Calculated properties

Formula	Symmetry	Case	Functional	Remark	Result
N-covered Ag(111) at a coverage of 4.6 N atoms/nm², starting from the clean surface	-	0.86 nm² surface cell	rev-vdW-DF2//r²SCAN+rVV10	a rebuilt layer, which a real surface needn't reach; r2SCAN+rVV10 missed its lab check on level shifts	vacuum level relative to the Fermi level 5.00 eV; work function change relative to the unmodified surface 0.26 eV
initially pristine NbN (100), with 10.3 N per nm² replaced by O	-	0.78 nm² surface cell	rev-vdW-DF2//r²SCAN+rVV10	a rebuilt layer, which a real surface needn't reach	vacuum level relative to the Fermi level 4.32 eV; work function change relative to the unmodified surface 0.76 eV
WC	P-6m2	free-standing 1.28 nm thick (0001) film, 9 atomic layers, both faces W-terminated, with 6.8 N atoms/nm² adsorbed in an ordered layer on the top face	RPBE on rescaled r²SCAN geometries	this method missed its lab check on elements' work functions	average work function of the top and bottom surfaces 5.28 eV
TaP	I41md, tetragonal	freestanding (001) thin film (t = 0.57 nm), non-symmetric slab, 4 layers of atoms, tantalum-terminated upper face decorated with ordered oxygen adatoms at an areal density of 9 nm⁻²	r²SCAN	this method missed its lab check on elements' work functions	average work function of the top and bottom surfaces 5.39 eV